DFT results

Calculations on Hf4CN3 (C2/m) (started as C2/m (form 2)) with DFT (PBE) yield a formation energy of -1.73 eV/atom.
Calculations on Mg2CdCaO4 (Cm) with PW91 yield an electron effective mass of 0.33 m_e.